Calculated properties

Sc5Al2N7 (R-3m) by PET-MAD-S 1.6 (machine-learned potential) => heat of formation -1.97 eV atom⁻¹
PbGeSi$_{2}$O$_{8}$ (#156) by revTPSS (remark: doubtful: it includes the strain energy of another functional's geometry) => heat of formation -1.79 eV atom⁻¹
NiAs (nickel arsenide) (#194), B4-type starting model by DFT-PBEsol (remark: doubtful: it includes the strain energy of another functional's geometry) => heat of formation 0.00 eV atom⁻¹ [expt.: NiAs (hexagonal, P63/mmc): formation enthalpy -72 kJ/mol, or -0.373 eV/atom (298 K)]
HfSn$_{2}$S$_{3}$Se$_{3}$ (#8) by optB88-vdW => heat of formation -0.74 eV atom⁻¹
ZrSiC$_{2}$ (#156) by PET-OMat-S (machine-learned potential) => heat of formation -0.05 eV atom⁻¹
BaSrHfZrO6 (P4/nmm) by DFT-r2SCAN (remark: doubtful: it includes the strain energy of another functional's geometry) => heat of formation -3.60 eV atom⁻¹
BaPd$_{2}$Bi$_{2}$ (#123) by DFT-r2SCAN => heat of formation -0.57 eV atom⁻¹
rosiaite-type calcium metaantimonate by DFT (LDA) (remark: doubtful: it includes the strain energy of another functional's geometry) => heat of formation -2.23 eV atom⁻¹
Ga$_{3}$NP$_{2}$ (#156) by PET-MAD-S 1.6 (machine-learned potential) => heat of formation -0.34 eV atom⁻¹
Mo$_{2}$Fe$_{21}$C$_{6}$ (#225) by DFT-PBE => heat of formation 0.01 eV atom⁻¹
Hf$_{2}$ZrSnSe$_{8}$ (#160) by DFT-PBE => heat of formation -0.80 eV atom⁻¹
Hg6S5Se (P3m1) by PBE+D3(BJ) (remark: doubtful: it includes the strain energy of another functional's geometry) => heat of formation -0.19 eV atom⁻¹
Hf2Ti2CrC5 (R-3m) by PET-OMat-S (machine-learned potential) => heat of formation -0.66 eV atom⁻¹
HfWO$_{5}$ (#12), Cm-type order, 86% pairs of dissimilar atoms by DFT-r2SCAN (remark: doubtful: it includes the strain energy of another functional's geometry) => heat of formation -2.92 eV atom⁻¹
Sn$_{2}$GeSiO$_{8}$ (#12) by SevenNet-l3i5 (machine-learned potential) => heat of formation -1.79 eV atom⁻¹
NaScZn$_{4}$N$_{4}$ (#10) by DFT-r2SCAN => heat of formation -0.45 eV atom⁻¹